Simulation summary

Be1 Mg4 N4 Zn1 (P4/mmm), temperature: 300, grain: 20; Boltzmann equation in PET-MAD, on a structure that the potential relaxed and DFT didn't; relative weight of the Wigner coherence term in κ_lat at 300 K (BTE with an ML interatomic potential): 0.82 %; fraction of the scattering of heat-carrying phonons arising from four-phonon (4ph) processes at 300 K in a Boltzmann transport calculation with a machine learning interatomic potential (MLIP): 4.8 %; phonon mean free path at which the normalized cumulative κL reaches 0.5 (BTE with an MLFF, T = 300 K): 100.1 nm; κ_lat (a axis, 300 K, MLIP-BTE): 38.62 W/m-K; lattice contribution to the thermal conductivity along b at 300 K (Boltzmann transport, ML interatomic potential): 38.62 W/m-K; κph ∥ c (300 K, BTE, ML potential): 26.13 W/m-K
Co1 Ge1 Nb2 O8 (C2/m); r2SCAN+U; crystal density: 5.67 g/cm³; formation energy with respect to competing phases: 46 meV per atom